1. rhombohedral LaMgFeH7 (No. 166), species: H2: r²SCAN energy to give off H2 0.13 eV per molecule, mass that the first step gives off as H2 0.22 %